Calculated properties

At the r²SCAN level, a Zn atom (bonded to 4 O; 3.89 Å from the defect) at an O vacancy holding one H (charge -1; as H on metal; the missing O was bonded to 1 Ga and 2 Zn; nearest metals Zn at 1.6 Å, Ga at 1.7 Å, Zn at 2.1 Å, Zn at 2.8 Å and Zn at 3.7 Å) in InGaZnO4 (amorphous, low density, 5.24 g/cm³) (remark: not checked against measurements; a learned potential made the glass; it may ionize in a larger cell; metals trap two of the electrons, and in HSE06 such forms are almost never as stable as charge +1; without the cell's charged background, about 0.2 eV higher per unit of positive charge; with the core hole its sign may differ) shows a Zn 1s binding energy shift without final-state effects, relative to the Zn average in the defect-free film of -0.27 eV and an initial-state Zn 1s core-level binding energy shift relative to the same atom in the defect-free structure of -0.13 eV.

At the r2SCAN+rVV10 level, the reaction O-H* + Hf(MeCp)2Me(OMe) → O-Hf(MeCp)2(OMe)* + CH4 (Hf(MeCp)2Me(OMe) = methoxo(methyl)bis(methylcyclopentadienyl)hafnium) on methylated a-SiO2 (SiOCH model) with 2.8 Si-CH3 and 1.4 OH per nm² (1.45 nm² of surface per supercell) (remark: one patch of a glass that a learned potential made; the slab may have a lower form) shows a length of the Hf-O bond created by the reaction, measured in the product of 1.99 Å.